Calculated properties

With DFT-r2SCAN, we obtain for TiZr₄HfSi₄ [P4/m] a density of electronic states g(E) within roughly 0.4 eV on either side of the Fermi level of 0.748 states/eV per atom. Calculations on the V_{Ta}⁰ defect (site 2 of 2) in Ti₂WTa₃C₆ [P1̄] (24 atoms/cell) with DFT-HSE06 yield a density of electronic states g(E) within roughly 0.4 eV on either side of the Fermi level of 0.212 states/eV per atom. Calculations on Na substituting for Hf (site 3 of 3) in Hf5Ti2C7 [P-1] (1 in 10) with DFT-PBEsol yield a substitution energy E_sub of 7.26 eV. Calculations on the (100) surface of InPt₄ [I4/m] (9.4 Å thin film) with DFT-PBEsol yield a surface energy γ of 1.80 J m-2. With DFT-PBEsol, we obtain for the Hf_{Ca} defect in Pd₅LaCaP₂ [P4/mmm] (1-in-4 replacement) (remark: doubtful) a substitution energy E_sub of -0.52 eV. Calculations on In₄AsPSb₂ [I4̄] with DFT-HSE06 yield a hole effective mass (harmonic mean over directions) of 0.082 mₑ and an enthalpy of mixing ΔH_mix from the I4̄2d end members In₂PSb and In₂AsSb of 0.536 meV/atom. With MVS, we obtain for the Re_{Zn} defect (site 3 of 3) in Mo₂Zn₃O₉ [P2₁/m] (1-in-6 replacement) a total spin magnetic moment of the cell of 0.998 μB and a largest atomic spin magnetic moment of 0.940 μB. With PET-OMat-S (machine-learned potential), we obtain for Sc₆GeS₅ [C2/m] a Hill shear modulus of 52.02 GPa, a modulus of elasticity (Hill average) of 131.8 GPa, a ν_VRH of 0.267, a longitudinal wave velocity of the polycrystalline aggregate of 6.577 km s⁻¹, a polycrystalline transverse sound velocity of 3.709 km s⁻¹ and a ΘD (elastic) of 465.3 K. Calculations on HgCd₂MgTe₄ [P3m1] with DFT-HSE06 yield an average electron effective mass of 0.09 mₑ. With PBEsol+D3(BJ), we obtain for a sheet of Ca2SCl2 [R-3m] (3 layers) a VBM depth below vacuum of 7.06 eV. Calculations on La2TeS2 [Fddd] with DFT-HSE06 yield a heat of formation of -2.18 eV/atom. With PET-OMat-S (machine-learned potential), we obtain for Mo substituting for Hf (site 2 of 2) in Hf2Zr2WC5 [R3m] (1 in 6) (remark: doubtful: the cells may differ in a second way, such as a distortion that only some of them made, so their differences needn't come from the stated change) a substitution energy E_sub of 2.04 eV. Calculations on the As_{Sb}⁰ defect (next to 4 Ga) in Ga₂InAsSb₂ [P3m1] (24-atom supercell, elemental reference states) with SevenNet-l3i5 (machine-learned potential) yield an E_form of -0.24 eV. Calculations on the Cr_{Mn} defect in a sheet of Mn₃VTe₈ (1-in-9 replacement) with DFT-r2SCAN yield a substitution energy E_sub of 0.04 eV. Calculations on the Cl_{S} defect (site 2 of 3) in Sn₂Hf₃S₃Se₇ [P3m1] (1-in-9 replacement) with BEEF-vdW (remark: doubtful) yield a total spin magnetic moment of the cell of 0.486 μB and a largest atomic spin magnetic moment of 0.100 μB. Calculations on the (112̄0) surface of LaLuO₂ [R3̄m] (5.1 Å thin film) with SG4 yield a vacuum work function of 2.73 eV. With DFT-r2SCAN, we obtain for the V_{Cl}⁰ defect (site 1 of 3) in cesium tetrachloroaluminate [Pnma] (24 atoms/cell) a calculated widest gap in the density of states around EF of 2.819 eV and a calculated electronic gap between occupied and empty levels of 1.924 eV. Calculations on the (112̄0) surface of Mg₂SrP₂ [P3̄m1] (8.6 Å thin film) with DFT-PBEsol yield a surface energy γ of 0.94 J m-2. Calculations on the Pd_{Cu} defect in Cu₃AsS₄ [P4̄3m] (doped with 8.33% palladium) with PBEsol+DMFT yield a maximum PM-phase persistent d-shell moment of 0.260 μB and a largest unscreened (instantaneous) d-shell local moment of 0.827 μB. With DFT-PBEsol, we obtain for the (100) surface of MnMgGe [P4/nmm] (9.6 Å thin film) an average distance from each atom to its closest neighbor of 2.532 Å, a slab thickness d between the centres of the outermost atoms of 7.922 Å and a minimum interatomic distance of 2.396 Å. Calculations on the Pd_{Ag} defect (site 6 of 6) in CuAg₂ [P3m1] (1-in-24 replacement) with r2SCAN+D3(BJ)-ATM+SOC yield a density of electronic states g(E) within roughly 0.4 eV on either side of the Fermi level of 0.265 states/eV per atom. Calculations on ordered PdSe₀.₅S₁.₅ [P2₁] with DFT-PBEsol yield a density of electronic states g(E) within roughly 0.4 eV on either side of the Fermi level of 0.178 states/eV per atom. With mBEEF, we obtain for the (110) surface of Cu₄NiRh [P4/mmm] (3.6 Å thin film) a DOS spin polarization near EF of -25.47 % and a largest atomic spin magnetic moment of 1.074 μB. Calculations on the Pb_{Bi} defect in BiKO₂ [C2/c] (1-in-8 replacement) with PBE0 yield a calculated widest gap in the density of states around EF of 1.670 eV, a calculated electronic gap between occupied and empty levels of 1.638 eV, a total spin magnetic moment of the cell of 1 μB and a largest atomic spin magnetic moment of 0.178 μB.